We ran r²SCAN + spin-orbit coupling on intermetallic Cr2NiRh in P4/mmm and found that its magnetocrystalline anisotropy constant is -0.58 MJ/m³ and its magnetocrystalline anisotropy (MCA) is -0.091 meV per magnetic atom. We ran r²SCAN + spin-orbit coupling on ScCoBC in P4/nmm and found that its magnetocrystalline anisotropy constant is 0.20 MJ/m³ and its magnetocrystalline anisotropy (MCA) is 0.053 meV per magnetic atom. We ran r²SCAN + spin-orbit coupling on intermetallic Zr3Co2Rh in Cmmm and found that its magnetocrystalline anisotropy constant is 0.044 MJ/m³, its magnetocrystalline anisotropy (MCA) is 0.014 meV per magnetic atom, its magnetocrystalline anisotropy field μ₀H_A is 0.35 T, its hardness parameter κ is 0.75 and its theoretical maximum energy product is 20 kJ/m³. We ran r²SCAN + spin-orbit coupling on CuZn2MnSe4 (copper zinc manganese selenide) in I-42m and found that its magnetocrystalline anisotropy constant is -0.20 MJ/m³ and its magnetocrystalline anisotropy (MCA) is -0.22 meV per magnetic atom. We ran r²SCAN + spin-orbit coupling on intermetallic PdPt3 in I4/mmm and found that its magnetocrystalline anisotropy constant is -1.16 MJ/m³ and its magnetocrystalline anisotropy (MCA) is -0.11 meV per magnetic atom. We ran r²SCAN + spin-orbit coupling on VCoRh in Cm and found that its magnetocrystalline anisotropy constant is 0.0089 MJ/m³ and its magnetocrystalline anisotropy (MCA) is 0.0010 meV per magnetic atom. We ran r²SCAN + spin-orbit coupling on intermetallic CoIr in Pnma and found that its magnetocrystalline anisotropy constant is 0.57 MJ/m³, its magnetocrystalline anisotropy (MCA) is 0.089 meV per magnetic atom, its magnetocrystalline anisotropy field μ₀H_A is 1.5 T, its hardness parameter κ is 0.87 and its theoretical maximum energy product is 186 kJ/m³. We ran r²SCAN + spin-orbit coupling on SrRh2Cu in R3m and found that its magnetocrystalline anisotropy constant is -0.0053 MJ/m³ and its magnetocrystalline anisotropy (MCA) is -0.0014 meV per magnetic atom.